| crystal | system | theory | result |
|---|---|---|---|
| second transition state in the aqueous cleavage of the Ta-O bond of TaO(OH)2-OTaO(OH)2 (a cluster model of Ta2O5) by HO2⁻ (keeping its O-O bond) | 3 further explicit waters, etchant at 1 mol/L, a path on which the metal first binds the new group; at this point: H transfer | ωB97M-V/SMD//B3LYP-D4 | Wiberg bond order (WBO) of the tantalum–oxygen bond to the leaving group 0.75 |
| TS1 (aqueous Ta–O cleavage by H₂PO₄⁻, TaO(OH)₂-OTaO(OH)₂ cluster model of Ta₂O₅) | 3 further explicit waters, etchant at 1 mol/L, a path on which the metal first binds the new group; at this point: Ta-O forms | ωB97M-V/SMD//B3LYP-D4 | Wiberg bond order (WBO) of the tantalum–oxygen bond to the leaving group 1.02 |
| the second intermediate in the aqueous cleavage of the Ta-O bond of TaO(OH)2-OTaO(OH)2 (a cluster model of Ta2O5) by oxalic acid | 3 further explicit waters, etchant at 1 mol/L, a path on which the metal first binds the new group; at this point: with the bond whole and a new group other than water on the metal | ωB97M-V/SMD//B3LYP-D4 | Wiberg bond order (WBO) of the tantalum–oxygen bond to the leaving group 0.99; q_IAO(central Ta) 2.00 e; net atomic charge of the leaving O from IAO population analysis -0.77 e |
| TaO(OH)₂-OTaO(OH)₂ cluster model of Ta₂O₅ at the second transition state of Ta–O cleavage by F⁻(aq) | no further explicit waters, etchant at 1 mol/L, a path on which the metal first binds the new group; at this point: Ta-O breaks | ωB97M-V/SMD//B3LYP-D4 | Wiberg bond order (WBO) of the tantalum–oxygen bond to the leaving group 0.04; q_IAO(central Ta) 1.94 e; net atomic charge of the leaving O from IAO population analysis -0.81 e |